Calculated properties

Crystal & System & Method & Remark & Isotropic ⁸⁹Y hyperfine coupling a [MHz] & Axial ⁸⁹Y hyperfine coupling b (A∥ = a + 2b) [MHz] \\
\hline
C-type Y$_2$O$_3$ & $\mathrm{V_{Y}}$ center, charge -2, spin 1/2, on the Y site with 6 O at a mean 2.28 Å, about C1 symmetry, nucleus: Y with 6 O at 2.11 to 2.41 Å, 2.41 Å from the atom with the most spin & PBEsol on HSE06 geometries & this charge is never the stable one; the isotropic part lacks core polarization & 4.75 & -1.03 \\